Simulation summary

According to LAK on r2SCAN geometries, a Zn atom (bonded to 4 O at 1.99 to 2.11 Å) in amorphous InGaZnO4 with a low mass density of 5.53 g cm⁻³ (pristine, quenched model 3) (remark: such values missed their lab check; a learned potential made the glass) has a quadrupole coupling C_Q of ⁶⁷Zn of -11.9 MHz.